| Formula | Space group | System | Theory | Remark | Result |
|---|---|---|---|---|---|
| Ba2TaRuO6 | P4/mmm | -1% uniaxial strain along [100] | MACE-MPA-0 (machine-learned potential) | - | E(ε) − E(0) 0.870 meV atom⁻¹; σ (uniaxial, tension positive) -2.014 GPa |
| orthorhombic TiSnSrBaO6 | Pmmm | under uniaxial strain of +1.5% in the [001] direction | SevenNet-0 (machine-learned potential) | - | E(ε) − E(0) 2.168 meV atom⁻¹; σ (uniaxial, tension positive) 3.458 GPa |
| L10 PdPt | - | +1.5% (001) biaxial strain | EAM (force field) | - | E(ε) − E(0) 4.082 meV atom⁻¹; mean in-plane normal stress in the tension-positive convention 2.847 GPa |
| monoclinic CuSe2O5 | C2/c | -1.5% (010) biaxial strain | SevenNet-0+D3(BJ) (machine-learned potential) | not the ground state | E(ε) − E(0) 0.717 meV atom⁻¹; mean in-plane normal stress in the tension-positive convention -0.581 GPa |
| trigonal AlGa2In3N6 | P3m1 | +4.5% shear, axes [11-20] and [1-100] | PBEsol | - | E(ε) − E(0) 6.100 meV atom⁻¹; shear stress τ 3.297 GPa |
| orthorhombic ordered Ge0.25Si0.75 | Pmn21 | -1.5% (010) biaxial strain | Tersoff (force field) | - | E(ε) − E(0) 5.835 meV atom⁻¹; mean in-plane normal stress in the tension-positive convention -3.041 GPa |
| rhombohedral Hf8O13 | R-3 | +1.6% (10-10) biaxial strain | PET-MAD-S 1.6+D3(BJ) (machine-learned potential) | - | E(ε) − E(0) 4.889 meV atom⁻¹; mean in-plane normal stress in the tension-positive convention 3.464 GPa |
| kyawthuite (BiSbO4) | - | +2.4% shear, axes [010] and [001] | MACE-MPA-0 (machine-learned potential) | - | E(ε) − E(0) 2.282 meV atom⁻¹; shear stress τ 2.177 GPa |
| hexagonal AgSrAs | P63/mmc | under uniaxial strain of +1.2% in the [1-100] direction | MACE-MPA-0 (machine-learned potential) | - | E(ε) − E(0) 1.027 meV atom⁻¹; σ (uniaxial, tension positive) 1.067 GPa |
| In4S3Te3 | Cm | -3% biaxial strain in the (100) plane, other dimensions held | MACE-MPA-0+D3(BJ) (machine-learned potential) | - | E(ε) − E(0) 16.33 meV atom⁻¹; mean in-plane normal stress in the tension-positive convention -3.518 GPa |
| orthorhombic ordered Hf0.25Zr0.75N | Cmmm | +1.12% shear, axes [100] and [001] | PET-OMat-S (machine-learned potential) | - | E(ε) − E(0) 0.899 meV atom⁻¹; shear stress τ 2.120 GPa |
| cubic MoNa2O4 | - | uniaxially strained by +1% along [001], zero transverse strain | LAK | - | E(ε) − E(0) 0.527 meV atom⁻¹; σ (uniaxial, tension positive) 1.242 GPa |
| rhombohedral ordered HgSe0.5Te0.5 | R3m | under uniaxial strain of -1% in the [0001] direction | PBE | - | E(ε) − E(0) 0.618 meV atom⁻¹; σ (uniaxial, tension positive) -0.509 GPa |
| tetragonal GeSi2 | I-4m2 | +1% (001) biaxial strain | PBEsol | - | E(ε) − E(0) 1.979 meV atom⁻¹; mean in-plane normal stress in the tension-positive convention 1.509 GPa |
| orthorhombic CoFe2Mn | Cmmm | +4.5% (100) biaxial strain | PET-OMat-S (machine-learned potential) | - | E(ε) − E(0) 30.62 meV atom⁻¹; mean in-plane normal stress in the tension-positive convention 9.247 GPa |
| orthorhombic Al2InAs2Sb | Imm2 | under uniaxial strain of +1.6% in the [010] direction | PBEsol | - | E(ε) − E(0) 1.733 meV atom⁻¹; σ (uniaxial, tension positive) 1.352 GPa |
| SiSn | Fmmm | -3.6% biaxial strain in the (010) plane | PBEsol | - | E(ε) − E(0) 25.08 meV atom⁻¹; mean in-plane normal stress in the tension-positive convention -3.721 GPa |
| rhombohedral Al2NP | R3m | uniaxially strained by +2% along [1-100], zero transverse strain | PBEsol | - | E(ε) − E(0) 2.883 meV atom⁻¹; σ (uniaxial, tension positive) 3.383 GPa |
| cubic Co7Zr4Ge6 | Im-3m | under uniaxial strain of -0.5% in the [110] direction | PET-OMAD-S (machine-learned potential) | - | E(ε) − E(0) 0.302 meV atom⁻¹; σ (uniaxial, tension positive) -1.407 GPa |
| SnSiO4 | Pmn21 | +1.5% biaxial strain in the (100) plane, other dimensions held | PET-MAD-S 1.6 (machine-learned potential) | - | E(ε) − E(0) 7.360 meV atom⁻¹; mean in-plane normal stress in the tension-positive convention 7.507 GPa |
| hexagonal Ru3Hf3As2P | P-6 | +3% (11-20) biaxial strain | PET-MAD-S 1.6 (machine-learned potential) | - | E(ε) − E(0) 27.57 meV atom⁻¹; mean in-plane normal stress in the tension-positive convention 9.010 GPa |
| tetragonal Al4Sr | I4/mmm | under uniaxial strain of +3% in the [001] direction | PET-MAD-S 1.6 (machine-learned potential) | - | E(ε) − E(0) 4.915 meV atom⁻¹; σ (uniaxial, tension positive) 2.383 GPa |
| full-Heusler AlFe2Nb | - | +1.5% equibiaxial strain in (001), other strain components zero | PET-OMat-S (machine-learned potential) | - | E(ε) − E(0) 8.870 meV atom⁻¹; mean in-plane normal stress in the tension-positive convention 7.060 GPa |
| trigonal AlBN2 | P3m1 | -1.6% (0001) biaxial strain | SevenNet-l3i5 (machine-learned potential) | - | E(ε) − E(0) 7.165 meV atom⁻¹; mean in-plane normal stress in the tension-positive convention -8.923 GPa |